DFT results

crystal, symmetry, system, method, "bond distance r_Ti–O (bond with the largest elongation, shear strain 17.5%) [Å]"
titania, No. 141, "anatase, shear system (001)[010], all other stress components zero", r²SCAN, 2.130